formula & symmetry & case & measured & functional & remark & result \\
\hline
Rh8Pt3 & C2/m & Au substituting for Rh (site 1 of 4), 1 in 24 & - & DFT (PBEsol) & - & electronic DOS in a window of about ±0.4 eV centered on the Fermi energy 1.500 states/eV per atom \\
SrNbIr2Al & I-4m2, no. 119 & - & - & HSE06 hybrid DFT & - & electronic DOS in a window of about ±0.4 eV centered on the Fermi energy 0.648 states/eV per atom \\
Ti2Pd3Ag & P4/mmm, no. 123 & neutral Ti-on-Pd antisite defect (next to 4 Pd and 8 Ti), simulation box of 24 atoms & - & DFT (PBEsol) & - & electronic DOS in a window of about ±0.4 eV centered on the Fermi energy 1.017 states/eV per atom \\
La2AgCu(110) slab & Pmc21, no. 26 & 3.7 Å thick layer & - & WC & - & electronic DOS in a window of about ±0.2 eV centered on the Fermi energy 1.504 states/eV per atom \\
CdZn4Se4Te(11-20) slab & R3m, no. 160 & 8.2 Å thick layer & - & r2SCAN meta-GGA & - & γ_surf 0.27 J/m^2 \\
Heusler ScPt2In(110) slab & - & 6.9 Å thick layer & - & r2SCAN meta-GGA & - & work function 4.27 eV \\
Y4NiRu3Ga & Cm & - & - & HSE06 hybrid DFT & doubtful: it includes the strain energy of another functional's geometry & heat of formation -0.48 eV atom⁻¹ \\
Y3Ru2Ge4 & C2/m & - & - & r2SCAN meta-GGA & - & electronic DOS in a window of about ±0.2 eV centered on the Fermi energy 0.449 states/eV per atom \\
potassium iododichloride & R-3m, no. 166 & neutral I self-interstitial, simulation box of 28 atoms & - & DFT (PBEsol) & - & net μ_spin per cell 1 μ_B; largest atomic spin magnetic moment 0.442 μ_B \\
B5SbAs4 & R3m, no. 160 & - & - & HSE06 hybrid DFT & - & computed Eg^dir 2.476 eV \\
Pd2Au2AgCu2(001) slab & C2/m, no. 12 & 5.9 Å thick layer & - & HSEsol & doubtful & electronic DOS in a window of about ±0.2 eV centered on the Fermi energy 0.212 states/eV per atom \\
Mg2PtSn & P63/mmc & (11-20) surface, 11.5 Å film & - & r2SCAN meta-GGA & - & work function 4.16 eV \\
YInO3 & P63cm & Au substituting for In, 1 in 6 & - & DFT (PBEsol) & - & ΔE_sub 4.40 eV \\
Hf2ZrTiO8 & Pm & - & - & DFT (PBEsol) & - & unit-cell edge length a 5.518 Å; lattice parameter b 3.283 Å; length of lattice vector c 6.387 Å \\
Fe4PdNi5 & Pmmm, no. 47 & - & - & DFT (PBEsol) & - & lowest zone-centre optic mode frequency (negative when imaginary) 58.95 cm^-1 \\
Sc2Ga3AlN6 & Cmmm, no. 65 & - & - & DFT (PBEsol) & - & CBM effective mass 0.26 m_e \\
RbNa2Bi(100) slab & Pmmn, no. 59 & 10.9 Å thick layer & - & r²SCAN+rVV10 & - & electron affinity χ 2.90 eV \\
D019 titanium trialuminide & - & neutral Al vacancy, 48-atom supercell, Al-rich conditions & - & HSE06 hybrid DFT & doubtful: it includes the strain energy of another functional's geometry & defect formation enthalpy ΔHf 1.21 eV \\
GaAl2P2Sb(010) slab & Cm, no. 8 & 6.0 Å thick layer & - & r2SCAN meta-GGA & - & ionization potential 5.54 eV \\
La2Co3CuAs4 & P-4m2, no. 115 & - & - & DFT-LDA & doubtful: it includes the strain energy of another functional's geometry & heat of formation -0.78 eV atom⁻¹ \\
SrRuIrSi2(100) slab & I-4m2, no. 119 & 8.3 Å thick layer & - & r2SCAN meta-GGA & - & mean nearest-neighbour distance 2.501 Å; geometric slab thickness excluding atomic radii 6.803 Å; shortest interatomic distance 2.294 Å \\
InGa3P3Sb(11-20) slab & P3m1, no. 156 & 10.1 Å thick layer & - & HSE06 hybrid DFT & - & ionization potential 5.18 eV \\
Pt2Ge & P31m, no. 157 & Sb dopant on a Pt site (10-fold site), 1/18 substitution & - & rev-vdW-DF2 & doubtful: it includes the strain energy of another functional's geometry & ΔE_sub 0.89 eV \\
tin(II) oxide & P212121, no. 19 & - & SnO (P4/nmm): formation enthalpy -68.4 kcal/mol (single crystal, 298 K) & MACE-MPA-0 (machine-learned potential) & - & heat of formation -1.35 eV atom⁻¹ \\
Zr4InN3 & P63/mmc, no. 194 & neutral N vacancy (site 1 of 2), simulation box of 48 atoms & - & DFT (PBEsol) & - & electronic DOS in a window of about ±0.4 eV centered on the Fermi energy 0.328 states/eV per atom \\
Mg4La5Al & P4/mmm, no. 123 & neutral Al-on-Mg antisite defect (14-fold site), simulation box of 40 atoms & - & r²SCAN+D3(BJ)-ATM+SOC & - & electronic DOS in a window of about ±0.4 eV centered on the Fermi energy 0.914 states/eV per atom \\
cubic rubidium hexaiodopalladate(IV) & - & (111)-oriented surface, 19.1 Å thick layer & - & HSEsol & - & ionization potential 6.08 eV \\
Zr3TaCr8 & Cm, no. 8 & Mo dopant on a Zr site (next to 12 Cr, 3 Ta and 1 Zr), 1/9 substitution & - & DFT (PBEsol) & - & ΔE_sub 0.48 eV \\
KNdS2 & R-3m & - & - & PBEsol+U & - & computed Eg 1.91 eV \\
WMn2Pt9 & P4/mmm & neutral H interstitial, 24-atom cell & - & DFT (PBEsol) & - & electronic DOS in a window of about ±0.4 eV centered on the Fermi energy 0.683 states/eV per atom; spin polarization near EF 24.74 %; net μ_spin per cell 19.61 μ_B; largest atomic spin magnetic moment 3.862 μ_B \\
Zr2WGe2 & P4/mbm, no. 127 & - & - & r²SCAN+SOC & - & atomic volume 17.8 A^3/atom \\
epsilon-FeSi-type nickel monosilicide & - & Cd dopant on a Ni site, 1/16 substitution & - & DFT (PBEsol) & - & ΔE_sub 4.12 eV \\